{"compound": "HfTcPtAl", "space_group": "F-43m", "method": "DFT-r2SCAN", "energy separation ΔE to the next valence band [eV]": 0.00}
{"compound": "rhombohedral CeNF", "space_group": "#166", "method": "DFT-r2SCAN", "energy separation ΔE to the next valence band [eV]": 1.06}
{"compound": "Sr2Pt3O8", "space_group": "C2/m", "method": "DFT-r2SCAN", "energy separation ΔE to the next valence band [eV]": 0.23}
{"compound": "triclinic Ba2(HF2)(PF6)F2", "space_group": "#2", "method": "DFT-r2SCAN", "energy separation ΔE to the next valence band [eV]": 0.15}
{"compound": "monoclinic hafnium(IV) nitride", "space_group": "#12", "method": "DFT-r2SCAN", "energy separation ΔE to the next valence band [eV]": 0.02}
{"compound": "orthorhombic YAgZrS4", "space_group": "#74", "method": "DFT-r2SCAN", "energy separation ΔE to the next valence band [eV]": 0.08}
{"compound": "black orthorhombic cesium lead iodide", "method": "r2SCAN+rVV10", "energy separation ΔE to the next valence band [eV]": 0.33}
{"compound": "monoclinic Li3RaSb2", "space_group": "#12", "method": "r2SCAN+rVV10", "energy separation ΔE to the next valence band [eV]": 0.17}
{"compound": "rhombohedral Cs2TlSbF6", "space_group": "#146", "method": "DFT-r2SCAN", "energy separation ΔE to the next valence band [eV]": 1.74}
{"compound": "monoclinic C6H10N8S2", "space_group": "#15", "method": "r2SCAN+rVV10", "energy separation ΔE to the next valence band [eV]": 0.00}
{"compound": "LiScNiPb", "space_group": "F-43m", "method": "DFT-r2SCAN", "energy separation ΔE to the next valence band [eV]": 0.00}
{"compound": "monoclinic phosphorus oxynitride", "space_group": "#9", "method": "DFT-r2SCAN", "energy separation ΔE to the next valence band [eV]": 0.44}
{"compound": "cubic Na6HgBr6Cl2", "space_group": "#225", "method": "r2SCAN+rVV10", "energy separation ΔE to the next valence band [eV]": 0.00}
{"compound": "Ba2Ta2O7", "space_group": "Imma", "method": "DFT-r2SCAN", "energy separation ΔE to the next valence band [eV]": 0.13}
{"compound": "monoclinic BaAg2SiTe2Se2", "space_group": "#5", "method": "r2SCAN+rVV10", "energy separation ΔE to the next valence band [eV]": 1.54}
{"compound": "monoclinic K4Ti2(PO4)F9", "space_group": "#14", "method": "DFT-r2SCAN", "energy separation ΔE to the next valence band [eV]": 0.00}